DFT results

[LDA] Cu4Zn2SiGeS8 (space group Amm2, No. 38): calculated E_g (direct) = 0.636 eV
[HSE] BAl4PSb4 (space group R3m) (remark: doubtful): calculated E_g (direct) = 0.401 eV
[HSE] Tl5Br4I (space group C2/m, No. 12), biaxial ε_∥ = +1.5%, (001) plane: calculated E_g (direct) = 2.884 eV
[LDA] CaB2F8 (space group P-3m1, No. 164), biaxial ε_∥ = +1.6%, (0001) plane: calculated E_g (direct) = 7.371 eV
[HSEsol] TiSnPtSe6 (space group R3, No. 146), at 1 GPa: calculated E_g (direct) = 0.910 eV
[GGA-PBEsol] Cd7ZnSeTe7 (space group R3m, No. 160), (0001) plane strained biaxially by +2%, remaining dimensions unchanged: calculated E_g (direct) = 0.338 eV
[LDA] ZnNbVO6 (space group Cm, No. 8): calculated E_g (direct) = 2.554 eV
[GGA-PBEsol] Fr2TeCl6 (space group Fm-3m, No. 225), (110) plane strained biaxially by +2.4%, remaining dimensions unchanged: calculated E_g (direct) = 2.857 eV
[MN12-SX] Sb2AsS2 (space group C2/m), +4.5% biaxial strain in the (100) plane, other dimensions held: calculated E_g (direct) = 1.020 eV
[r2SCAN+D3(BJ)] CsGeBiI6 (space group P312, No. 149): calculated E_g (direct) = 2.816 eV
[HSE] PtS (space group P4_2/m, No. 84), [100]–[001] shear strain: +2.25%: calculated E_g (direct) = 1.368 eV, strain-induced change in total energy = 1.354 meV atom⁻¹, τ = 1.133 GPa [measured: PtS (tetragonal, B17, P42/mmc): band gap = 0.64 eV (polycrystal, thermal gap, p-type)]
[HSE] Ga4NP3 (space group P3m1, No. 156), at 12 GPa: calculated E_g (direct) = 0.219 eV
[GW (G₀W₀@r2SCAN)] AgC6F5 (space group Cmcm, No. 63), [001]–[100] shear strain: +2.25%: calculated E_g (direct) = 5.486 eV
[PBEsol+SOC] β1-K2ThF6: calculated E_g (direct) = 6.527 eV
[SCAN0] PbNa2GeO4 (space group I222, No. 23): calculated E_g (direct) = 5.294 eV
[B3LYP] K2AcBiS4 (space group P2/m), on the lattice of K2AcBiSe4: calculated E_g (direct) = 3.055 eV
[PBE0] GaAlS3 (space group Cmc2_1, No. 36), (010) plane strained biaxially by -2.25%, remaining dimensions unchanged: calculated E_g (direct) = 4.569 eV
[B3LYP] CH7N7O4 (space group Pc, No. 7): calculated E_g (direct) = 4.190 eV
[GGA-PBEsol] BaSiAs2O8 (space group C2/m, No. 12): calculated E_g (direct) = 3.422 eV
[AM05] Cs2AgIrCl6 (space group Fm-3m, No. 225): calculated E_g (direct) = 0.405 eV
[r2SCAN+D3(BJ)] Te2Se (space group P6_3mc, No. 186), uniaxial strain ε = +3% along [0001]: calculated E_g (direct) = 0.721 eV
[HSE] Pb2Cd2SnSe5 (space group P-1), at 4 GPa: calculated E_g (direct) = 1.323 eV
[GGA-PBEsol] PbZrO3 (space group R-3, No. 148): calculated E_g (direct) = 3.507 eV
[HSE] In4Al2P3Sb2As (space group R3, No. 146), biaxial ε_∥ = -0.75%, (10-10) plane: calculated E_g (direct) = 0.510 eV, strain-induced change in total energy = 1.239 meV atom⁻¹, avg. in-plane stress (+ = tension) = -0.948 GPa
[M06] Ag3HfH7 (space group Fmm2, No. 42): calculated E_g (direct) = 2.938 eV
[HSE06+D3(BJ)] W2SnS6 (space group P3m1, No. 156), biaxial ε_∥ = -3%, (0001) plane: calculated E_g (direct) = 1.702 eV
[LDA] SrPbPCl (space group Pmm2): calculated E_g (direct) = 1.040 eV
[HSE06@PBE] PbClI (space group Pnma): calculated E_g (direct) = 3.564 eV
[HSE] Fr2KScCl6 (space group Fm-3m, No. 225), constrained to the Fr2KAlCl6 lattice: calculated E_g (direct) = 5.777 eV, median optical transition energy = 11.68 eV
[M06-2X] InBiTe (space group Pnma, No. 62) (remark: doubtful): calculated E_g (direct) = 2.828 eV
[HSE] Ba2Hg4Si3GeO14 (space group Pm, No. 6): calculated E_g (direct) = 2.582 eV
[HSE12s] SrZrO3 (space group R-3c, No. 167): calculated E_g (direct) = 5.734 eV